Formula	System	Method	Nearest-neighbor Zn-Rh distance (shortest) [Å]	Bader charge on the zinc solute [e]	Normal expansion relative to the clean grain boundary [Å]
Zn at the Σ5 (001) twist grain boundary in fcc Rh	substituting for Rh, 2.77 solute atoms per nm²	DFT-r2SCAN	2.48	0.47	-0.02